Computed values

HfTaSe in P4/nmm, ultrathin sheet, 3 monolayers | r²SCAN+D3(BJ) | work function 4.01 eV
Hg5SeTe4 in I-4 | MS1 (remark: doubtful: it includes the strain energy of another functional's geometry) | formation energy -0.23 eV per atom
LiTl2SbCl6 in C2/m, Ge substituting for Sb, 1 in 4 | HSE06+SOC | calculated widest gap near the Fermi level 1.765 eV | calculated gap between filled and empty levels 0.982 eV | net spin moment of the cell 1 μB | largest spin moment on one atom 0.296 μB | largest orbital moment on one atom, in size 0.001 μB
wurtzite beryllia in P63mc, P_{O}, doped with 2.78% phosphorus | r²SCAN | lattice constant a 2.716 Å | lattice constant c 4.425 Å | mean distance from the doped site to its 4 nearest neighbours 1.971 Å | change in volume per atom 3.164 %
Ta11W (010) in Cmmm, 20.8 Å slab | EAM (force field) | surface energy 1.98 J/m²
V9W (010) in P21/m, 8.4 Å slab | HSE (remark: doubtful: it includes the strain energy of another functional's geometry) | surface energy 2.71 J/m²
Sr2Pd4P3 in I-4m2, (100) surface, 8.4 Å film | GGA-PBEsol | work function 3.83 eV
TiFe2Co5 in I4/mmm | EAM (force field) | shear modulus (Hill average) 59.17 GPa | Young's modulus (Hill average) 160.2 GPa | elastic constant C11 308.2 GPa | elastic constant C12 71.19 GPa | elastic constant C13 167.8 GPa | elastic constant C33 213.7 GPa
K2Na2SeTe in P4mm, S_{Te}, sublattice concentration 1/8 | HSE | calculated widest gap near the Fermi level 2.763 eV | calculated gap between filled and empty levels 2.763 eV
NiRhF6 (10-10) in R-3, 4.3 Å slab | GGA-PBEsol | density of states within about 0.2 eV of the Fermi level 0.653 states/eV per atom | spin polarisation near the Fermi level -91.30 % | largest spin moment on one atom 1.776 μB
Sn2PtSe6 in P-31m, sheet, 4 layers | r²SCAN+rVV10 | electron affinity 4.79 eV
Sn3S4Se2 in C2/m | LDA (remark: doubtful) | hole mass (harmonic mean over directions) 0.493 m_e
AlB2-type titanium diboride in P6/mmm, In_{Ti}, sublattice concentration 1/8 | HSE | substitution energy 7.24 eV
Sc4GeTeSe2 in P2/m, neutral v_{Sc} (next to 2 Ge, 3 Se and 1 Te), calculated in a cell of 32 atoms | r²SCAN | mean outward shift of the defect site's first shell of neighbours 0.009 Å | largest shift of a host atom 0.148 Å
PdAu3Sn6 (11-20) in P3m1, 4.5 Å slab | GGA-PBEsol | surface energy 0.68 J/m²
Ti5Pt3 in P63/mcm, neutral Pt-on-Ti antisite (15-fold site), 32-atom cell | SOGGA | density of states within about 0.4 eV of the Fermi level 1.127 states/eV per atom
Pd7In in I4/mmm, (100) surface, 9.8 Å film | HSE | work function 4.92 eV
Bi2SSe2 in R3m | rVV10 | mean electron effective mass 0.16 electron masses
Mg2BeCdS4 in R3m, Ag substituting for Cd (site 1 of 2), 1 in 6 | r²SCAN+rVV10 (remark: doubtful: the moment doesn't fit the electron count, so bands are partly filled on this k-mesh) | net spin moment of the cell 0.534 μB | largest spin moment on one atom 0.103 μB
ScMoB2 (010) in Amm2, 6.5 Å slab | HSE | calculated band gap 0.00 eV
Ca2Pd2Au3 (001) in C2/m, 12.8 Å slab | vdW-DF3-opt1 | calculated band gap 0.00 eV
Ta2MoGa2 (100) in P4/mbm, 13.4 Å slab | r²SCAN | surface energy 2.67 J/m²
W4ReS9Te in Cm | MACE-MPA-0 (machine-learned potential) (remark: doubtful: it includes the strain energy of another functional's geometry) | formation energy -0.65 eV per atom
MnFe3Ni in R3m, (11-20) surface, 4.8 Å film | GGA-PBEsol (remark: doubtful) | work function 4.24 eV